strained cells' levels (r2SCAN, without spin-orbit coupling) predicts that ordered Bi2Te1.5S1.5 in R3m, no. 160 has a deformation potential E_def of the valence band of 5.1 eV.